DFT results

We ran PBE+D3(BJ) on rhombohedral PbMg2I6 (R3m, no. 160) and found that its directionally averaged hole effective mass (harmonic mean) is 1.250 m_e.